Simulation summary

sperrylite (PtAs2), electron carriers by HSE06+SOC → highest power factor over relaxation time (300 K) 9.7 ×10¹⁰ W/(m K² s), highest power factor over relaxation time (600 K) 36 ×10¹⁰ W/(m K² s), highest power factor over relaxation time (900 K) 72 ×10¹⁰ W/(m K² s)
Pb2SmAl3O8 (Pn-3m) by r²SCAN (remark: has imaginary modes; without LO-TO splitting) → top optical phonon 986 cm-1
SnGe3S4 (Pm) by r2SCAN and r2SCAN+rVV10 → static permittivity 21.3
Bi2Te3 (R3m) by HSE06+SOC → undoped Seebeck coefficient (300 K) -155 μV/K, undoped Seebeck coefficient (600 K) -99 μV/K, undoped Seebeck coefficient (900 K) -67 μV/K